r2SCAN gives cubic scandium antimonide (Sc<sub>7</sub>Sb) in No. 225 a CIELAB lightness L* of 78, a CIELAB red-green coordinate a* of 2, a CIELAB b* of 2 and a chroma (C*<sub>ab</sub>) of 3.
r2SCAN predicts that orthorhombic cesium bismuth copper sulfide (CsBi<sub>2</sub>CuS<sub>4</sub>) in No. 36 has a r2SCAN gap without SOC of 0.71 eV.
r2SCAN gives BaSrCuGe3 in Fmmm a σ<sub>abs</sub>/V for a small spherical nanoparticle in water at λ = 400–700 nm of 13 μm²/μm³ and a σ<sub>abs</sub>/V for a small spherical nanoparticle in water at λ = 700–1350 nm of 4.9 μm²/μm³.
r2SCAN gives Sr2Cu3AlGe4 in P-4m2 a mean imaginary dielectric constant ε₂ due to interband transitions at wavelengths of 800 to 2500 nm of 18.